Computed values

Calculations on a substrate-free alpha-Ga2O3 film (R-3c corundum) with (10-10) orientation and 6 layers of cations (indices in the a, b, c = 5.0, 5.0, 13.4 Å setting, adsorbate-free) with r²SCAN on r²SCAN+rVV10 geometries (remark: not checked against measurements) yield a surface energy σ (mean of both faces) of 1.7 J/m^2, an energy relative to the bulk β (C2/m) phase of 635.7 meV per cation, an energy of the crystal that it was cut from relative to the bulk β (C2/m) phase of 28.6 meV per cation and a vacuum-level difference ΔE_vac between the two sides (absolute value) of 0.00 eV. Calculations on a free-standing (111) slab of monoclinic (P21/c) HfO2 with 5 cation layers (H2O coverage of 1 per 49 Å² on each side) with one-shot HSE06 on r²SCAN+rVV10 orbitals and geometries (remark: the same calculation in r2SCAN+rVV10 missed its lab check) yield a surface energy σ (mean of both faces, relative to the crystal and free H2O at 0 K) of 0.8 J/m^2 and a total-energy change on adsorption per H2O added to the pristine slab (negative if stabilizing) of -1.562 eV. Calculations on a free-standing (001) slab of monoclinic (P21/c) Hf0.5Zr0.5O2 with 6 cation layers (Hf/Zr alternating plane by plane, after adsorption of 4 H2O per side per 27 Å² cell) with LDA on r²SCAN+rVV10 geometries (remark: the same calculation in r2SCAN+rVV10 missed its lab check) yield a surface energy σ (mean of both faces, relative to the crystal and free H2O at 0 K) of -1.7 J/m^2 and a total-energy change on adsorption per H2O added to the pristine slab (negative if stabilizing) of -1.497 eV. Calculations on a free-standing SnO2(100) thin film (rutile, P42/mnm, 8 cation layers) (uncovered surfaces) with LDA on r²SCAN+rVV10 geometries (remark: not checked against measurements) yield a surface energy σ (mean of both faces) of 1.5 J/m^2, an energy above the bulk P42/mnm rutile phase of 364.2 meV per cation and a vacuum-level difference ΔE_vac between the two sides (absolute value) of 0.01 eV.